Computed values

PBEsol run on ScInO3 (R3c), +2.4% biaxial strain in the (0001) plane (remark: doubtful) finished: strain energy per atom = 13.63 meV per atom